Simulation summary

When the point defect Se_Br in RhTe6Br3 (No. 167) (1 of 12 replaced) is calculated with PET-OMat-S+D3(BJ) (machine-learned potential), the substitution energy is 1.23 eV. When the point defect Sr_La (12-fold site) in MgLaSn2 (No. 121) (1 of 8 replaced) is calculated with HSE06 hybrid DFT, the substitution energy is 1.07 eV. When the point defect Ga_Pb (next to 3 S and 3 Te) in Pb7S2Te5 (No. 2) (1 of 14 replaced) is calculated with r2SCAN+rVV10+SOC (remark: doubtful: the cells may differ in a second way, such as a distortion that only some of them made, so their differences needn't come from the stated change), the substitution energy is 0.56 eV. We ran SevenNet-0 (machine-learned potential) on the point defect Ag_Pd in ZrPd2O6 (No. 162) (1 of 6 replaced) and found that its substitution energy is 1.71 eV. When the point defect F_P in chalcopyrite CdGeP2 (No. 122) (1 of 16 replaced) is calculated with SCAN+rVV10 (remark: doubtful: it includes the strain energy of another functional's geometry), the substitution energy is -1.46 eV. We ran DFT (PBEsol) on the point defect Pd_Ag (site 2 of 2) in Ag2CuPTe4 (No. 82) (1 of 8 replaced) and found that its substitution energy is -0.08 eV. When Cu substituting for Sn in Pb6Sn2S7Se (Pmmm) (1 in 4) is calculated with r2SCAN meta-GGA (remark: doubtful: the cell's symmetry or starting geometry may have kept it from a lower structure), the substitution energy is 1.31 eV. When the point defect Mn_Sc in MgSc2Si2 (No. 127) (1 of 12 replaced) is calculated with r2SCAN meta-GGA, the substitution energy is 2.05 eV. We ran N12 on the point defect Ni_Al in YPd5Al2 (No. 69) (1 of 8 replaced) (remark: doubtful: it includes the strain energy of another functional's geometry) and found that its substitution energy is 1.92 eV. When the point defect I_S (site 1 of 3) in MoSTe (No. 156) (1 of 12 replaced) is calculated with PET-OMAD-S+D3(BJ) (machine-learned potential), the substitution energy is 1.49 eV. When the point defect Pb_In in MgRh3In2 (No. 164) (1 of 12 replaced) is calculated with r2SCAN+rVV10+SOC, the substitution energy is 0.96 eV. We ran PBEsol+D3(BJ) on Zn substituting for Al (site 4 of 4) in InAl2P3 (P3m1) (1 in 16) (remark: doubtful: it includes the strain energy of another functional's geometry) and found that its substitution energy is 1.49 eV.